Task: estimate the DFT-PBEsol result for manganese incorporated on the yttrium sublattice in tetragonal BiY2O2 [I4/mmm] (1-in-10 replacement).
Answer: density of electronic states g(E) within roughly 0.4 eV on either side of the Fermi level 0.162 states/eV per atom, spin polarization near EF -18.18 %, M_tot per cell 3.975 Bohr magnetons and maximum local spin moment 3.085 Bohr magnetons

Task: estimate the PET-OMAD-S (machine-learned potential) result for the (100) surface of tetragonal AlNaI4 [I-4] (14.3 Å thin film).
Answer: surface energy 0.0 J/m^2

Q: What does DFT-PBEsol give for a neutral P-on-Cu antisite (next to 12 Cu) in Cu7P [Fm-3m] (32-atom cell, P-rich)?
A: The defect formation energy is -0.4 eV.

Task: estimate the DFT-HSE06 result for the (100) surface of tetragonal KBH4 (9.3 Å thin film).
Answer: surface energy 0.2 J/m^2